First-principles data

[DFT (LDA)] trigonal Cd2 S1 Te1 (P3m1, #156): volume = 28 Å³ per atom
[DFT (LDA)] trigonal Co2 Ni1 Si6 (P-3m1, #164), (10-10) surface plane, 13.0 Å thin film: work function = 5.1 eV